[r2SCAN meta-GGA] SnPtO₄ (tin platinum oxide), Ge atom occupying a Sn lattice site in a sheet, dopant: Ge, 16.7%: electron affinity = 5.25 eV
[GGA-PBEsol] intermetallic Ta₆W₅Ru in Immm, (001)-oriented surface, t_film = 20.3 Å: surface energy = 3.30 J/m2
[GGA-PBEsol] intermetallic Ta₂NbWRu₂ in Cmmm: volume = 15.8 Å³/atom
[r2SCAN meta-GGA] MgZnPb4Sn2Se4S4 in Pm (remark: doubtful: it includes the strain energy of another functional's geometry): formation energy = -0.67 eV/atom
[HSE06 hybrid DFT] intermetallic PdAu in C2/m, neutral antisite Au on the Pd sublattice, 36-atom supercell, Au-rich conditions (remark: doubtful: it includes the strain energy of another functional's geometry): formation energy = -0.23 eV
[GGA-PBEsol] HfRu₃C (hafnium ruthenium carbide) in Pm3̄m, neutral antisite Hf on the Ru sublattice, relative to the pure elements, supercell of 40 atoms: formation energy = 1.14 eV
[rev-vdW-DF2] W2NiP3 in C2/m: density of states within about 0.4 eV of the Fermi level = 0.442 states/eV per atom
[HSE06 hybrid DFT] SnS in Cmc21, sheet, 3 layers: electron affinity = 3.16 eV; vs experiment: SnS (Pnma): electron affinity = 3.65 eV (single crystal, 300 K, XPS and IPES)
[GGA-PBEsol] Hf2NbSb in P4/mmm, Ta substituting for Nb, 1 in 8: substitution energy = 0.19 eV
[GGA-PBEsol] K₂Cd₂SSe₂ in C2/m: shear modulus (Hill average) = 8.05 GPa, Young's modulus (Hill average) = 21.41 GPa, highest zone-centre vibration of the computed cell = 335.4 cm⁻¹, Poisson's ratio (Hill average) = 0.329, longitudinal speed of sound in a polycrystal = 2.807 km/s, transverse speed of sound in a polycrystal = 1.416 km/s
[GGA-PBEsol] CaV₂O₅ (calcium vanadium oxide) in P2₁/m, Pb atom occupying a vanadium lattice site, 1 of 8 replaced (remark: doubtful: the cell isn't fully relaxed): net spin moment of the cell = 2.954 μB, largest spin moment on one atom = 0.697 μB
[r2SCAN+SOC] TiHf₂NbC₄ (titanium hafnium niobium carbide) in P2/m, neutral H interstitial, 32-atom supercell: density of states within about 0.4 eV of the Fermi level = 0.242 states/eV per atom
[GGA-PBEsol] intermetallic MnPt₁₄Pd in P4/mmm, neutral antisite Pd on the Pt sublattice (site 2 of 5), relative to the pure elements, supercell of 32 atoms: formation energy = -0.21 eV
[GGA-PBEsol] ordered Sn₀.₄Ge₀.₂Si₀.₄ in C2/m, In atom occupying a Ge lattice site, 1 of 6 replaced: density of states within about 0.4 eV of the Fermi level = 0.173 states/eV per atom
[LC-ωPBE] AuAgS₄ (gold silver sulfide) in P2/c: theoretical band gap = 5.63 eV
[SevenNet-0 (machine-learned potential)] strontium metaniobate in Pbam: formation energy = -2.79 eV/atom
[GGA-PBEsol] Ba2As, (100) film, about 10 Å thick, with Ca for the outermost Ba: mean distance to the nearest neighbour = 3.253 Å, height between the outermost atoms = 8.527 Å, distance from a replaced site to the nearest atom of the rest of the film = 3.239 Å
[GGA-PBEsol] intermetallic Ti₅MnPt₆ in Immm: net magnetic moment = 0.10 μB/atom
[HSE06 hybrid DFT] BeCd3Te4 in P-43m: theoretical band gap = 2.06 eV
[HSE06 hybrid DFT] TiWPt2Al4 in Pmm2, Zn substituting for Al (site 2 of 4), 1 in 16: density of states within about 0.4 eV of the Fermi level = 0.375 states/eV per atom
[BEEF-vdW] monoclinic zinc molybdate, Pd atom occupying a Zn lattice site, 1 of 4 replaced: net spin moment of the cell = 2 μB, largest spin moment on one atom = 1.192 μB
[MACE-MPA-0 (machine-learned potential)] intermetallic Mn₃Fe₂Co₂ in R3m: bulk modulus = 139 GPa
[GGA-PBEsol] InSb₂Te₄, atomically thin sheet: density of states within about 0.4 eV of the Fermi level = 0.375 states/eV per atom
[PET-MAD-S 1.6 (machine-learned potential)] Ti3AgCu4 in Pmm2, neutral Ag vacancy, 32-atom cell, from the pure elements: formation energy = 0.99 eV